Computed values

[ωB97M-V//PBE0-D3(BJ)] gas-phase reaction Hf(NMe2)4(AsH3) → Hf(NMe2)4 + AsH3 (remark: not checked against measurements; a ligand is only loosely held): bond dissociation enthalpy at 298 K = 14.8 kJ/mol, Gibbs energy of reaction at 298 K and 1 bar = -25 kJ/mol, Gibbs energy of reaction at 500 K and 1 bar = -54 kJ/mol, Gibbs energy of reaction at 700 K and 1 bar = -83 kJ/mol
[HSE06//r2SCAN+rVV10] m-ZrO2(-111) with 4.5 bridging OH nm⁻², after Br substitution of 1.5 OH nm⁻², 1.33 nm² surface cell: highest occupied level of the slab's upper half (relative to vacuum) = -7.40 eV, lowest unoccupied level of the slab's upper half (relative to vacuum) = -2.47 eV
[HSE06 on r2SCAN geometries] non-crystalline InGaZnO4 formed by cooling at 3 kelvin per picosecond, O atom (neighbours Ga at 1.83 Å (which has 4 O), In at 2.15 Å (3 O), In at 2.21 Å (6 O); 3.85 Å from the defect) at an O vacancy holding one H (charge -1; as H on metal; the missing O was bonded to 1 Ga and 3 Zn; nearest metals Zn at 2.0 Å, Ga at 2.0 Å, In at 2.1 Å, Zn at 2.8 Å and Ga at 2.9 Å) (remark: such values missed their lab check; a learned potential made the glass; metals trap two of the electrons, and in HSE06 such forms are almost never as stable as charge +1): quadrupole coupling C_Q of ¹⁷O = 6.47 MHz, field-gradient asymmetry η = 0.48
[PBE0-D3(BJ)/SMD//B3LYP-D4 with no outer waters] the aqueous conversion of [Cu(NO2)(H2O)3] (roughly tetrahedral, singlet, ligand bound by 1 N) to [Cu(NO2)(H2O)] (linear, singlet, ligand bound by 1 N), balanced by liquid water; ligand, in any protonation state: nitrite (remark: not checked against measurements): standard Gibbs energy change at 25 °C = -7.9 kJ/mol